Within PBE+D3(BJ), an atomically thin sheet of InSbSeTe2 (No. 160) (thickness of 3 layers) is found to have an average distance from each atom to its closest neighbor of 2.911 Å, a thickness between the outermost atoms of 26.04 Å and a mean layer spacing of 9.559 Å. Within r²SCAN+D3(BJ), an atomically thin sheet of Bi2InSbTe6 (No. 8) (thickness of 2 layers) is found to have an average distance from each atom to its closest neighbor of 2.998 Å, a thickness between the outermost atoms of 17.82 Å and a mean layer spacing of 10.39 Å. a CsGaS2-mC16(001) slab (13.8 Å slab) was studied in PBE, where its average distance from each atom to its closest neighbor equals 2.617 Å, its vertical distance between the film's topmost and bottommost nuclei equals 12.76 Å and its minimum atomic pair distance r_min equals 2.142 Å. The (001) surface of TiO2(B) (C2/m) (12.5 Å film) was studied in r2SCAN, where its average distance from each atom to its closest neighbor equals 1.857 Å, its vertical distance between the film's topmost and bottommost nuclei equals 10.92 Å and its minimum atomic pair distance r_min equals 1.782 Å. an Al2InP3(11-20) slab (No. 156) (4.0 Å slab) was studied in PBEsol, where its average distance from each atom to its closest neighbor equals 2.332 Å, its vertical distance between the film's topmost and bottommost nuclei equals 2.683 Å and its minimum atomic pair distance r_min equals 2.294 Å. A sheet of Bi2Sb2SeTe5 (C2/m) (3 layers) was studied in r²SCAN+D3(BJ), where its average distance from each atom to its closest neighbor equals 3.020 Å, its thickness between the outermost atoms equals 28.20 Å and its mean layer spacing equals 10.36 Å. The (110) surface of Ni3Sn4 (C2/m) (7.8 Å film) was studied in PBE, where its average distance from each atom to its closest neighbor equals 2.558 Å, its vertical distance between the film's topmost and bottommost nuclei equals 7.012 Å and its minimum atomic pair distance r_min equals 2.520 Å. a tetragonal BLiO2(110) slab (4.5 Å slab) was studied in PBE, where its average distance from each atom to its closest neighbor equals 1.523 Å, its vertical distance between the film's topmost and bottommost nuclei equals 3.454 Å and its minimum atomic pair distance r_min equals 1.325 Å. The (100) surface of RbNiFeAs2 (I-4m2) (5.7 Å film) was studied in PBE (remark: doubtful), where its average distance from each atom to its closest neighbor equals 2.535 Å, its vertical distance between the film's topmost and bottommost nuclei equals 4.588 Å and its minimum atomic pair distance r_min equals 2.238 Å. The (10-10) surface of Cr3NiSb4 (P-3m1) (10.3 Å film) was studied in PBEsol, where its average distance from each atom to its closest neighbor equals 2.620 Å, its vertical distance between the film's topmost and bottommost nuclei equals 9.179 Å and its minimum atomic pair distance r_min equals 2.516 Å. Within PBE, a (100) slab of ordered MoSi0.5Ge0.5 (around 10 angstroms thick, outermost molybdenum swapped out for tungsten) is found to have an average distance from each atom to its closest neighbor of 2.519 Å, a thickness between the outermost atoms of 8.788 Å and a substituent–host NN distance in the slab of 2.477 Å. a PtS(101) slab (No. 131) (12.1 Å slab) was studied in PBEsol, where its average distance from each atom to its closest neighbor equals 2.273 Å, its vertical distance between the film's topmost and bottommost nuclei equals 10.33 Å and its minimum atomic pair distance r_min equals 2.227 Å. Within PBEsol, a C54-Si2Ti(001) slab (10.6 Å slab) is found to have an average distance from each atom to its closest neighbor of 2.509 Å, a vertical distance between the film's topmost and bottommost nuclei of 8.514 Å and a minimum atomic pair distance r_min of 2.485 Å. Within PBEsol, a wurtzite InSb(11-20) slab (4.6 Å slab) is found to have an average distance from each atom to its closest neighbor of 2.777 Å, a vertical distance between the film's topmost and bottommost nuclei of 2.920 Å and a minimum atomic pair distance r_min of 2.777 Å. An atomically thin sheet of ordered AsSbSe0.5Te2.5 (No. 6) (layer number N = 1) was studied in PBE+D3(BJ), where its average distance from each atom to its closest neighbor equals 2.838 Å, its thickness between the outermost atoms equals 7.222 Å, its a equals 4.075 Å and its lattice parameter b equals 7.043 Å. The (010) surface of HfTiMo2C4 (C2/m) (4.7 Å film) was studied in PBE, where its average distance from each atom to its closest neighbor equals 2.079 Å, its vertical distance between the film's topmost and bottommost nuclei equals 3.172 Å and its minimum atomic pair distance r_min equals 2.022 Å. Within PBE, an ordered W0.8Mo0.2(110) slab (No. 12) (12.7 Å slab) is found to have an average distance from each atom to its closest neighbor of 2.660 Å, a vertical distance between the film's topmost and bottommost nuclei of 11.54 Å and a minimum atomic pair distance r_min of 2.559 Å. An atomically thin sheet of Br2Cu (No. 12) (thickness of 4 layers) was studied in PBE+D3(BJ), where its average distance from each atom to its closest neighbor equals 2.415 Å, its thickness between the outermost atoms equals 20.67 Å and its mean layer spacing equals 5.902 Å. Within PBEsol, the (001) surface of Ta2VSi6 (C222) (6.5 Å film) is found to have an average distance from each atom to its closest neighbor of 2.533 Å, a vertical distance between the film's topmost and bottommost nuclei of 4.363 Å and a minimum atomic pair distance r_min of 2.526 Å. The (10-10) surface plane of zincite (OZn) (11.2 Å slab) was studied in PBEsol, where its average distance from each atom to its closest neighbor equals 1.915 Å, its vertical distance between the film's topmost and bottommost nuclei equals 9.333 Å and its minimum atomic pair distance r_min equals 1.841 Å. Within PBE, an ordered W0.5Mo0.5(100) slab (No. 65) (11.1 Å slab) is found to have an average distance from each atom to its closest neighbor of 2.686 Å, a vertical distance between the film's topmost and bottommost nuclei of 9.224 Å and a minimum atomic pair distance r_min of 2.638 Å. Within PBEsol, a marcasite FeTe2(010) slab (15.4 Å slab) (remark: doubtful) is found to have an average distance from each atom to its closest neighbor of 2.478 Å, a vertical distance between the film's topmost and bottommost nuclei of 14.24 Å and a minimum atomic pair distance r_min of 2.392 Å. an ordered Hf0.5Zr0.5In(010) slab (No. 11) (8.2 Å slab) was studied in PBEsol, where its average distance from each atom to its closest neighbor equals 2.879 Å, its vertical distance between the film's topmost and bottommost nuclei equals 7.255 Å and its minimum atomic pair distance r_min equals 2.804 Å. A sheet of NbSTe (R3m) (1 layer) was studied in PBE+D3(BJ), where its average distance from each atom to its closest neighbor equals 2.574 Å, its thickness between the outermost atoms equals 3.377 Å and its a equals 3.478 Å.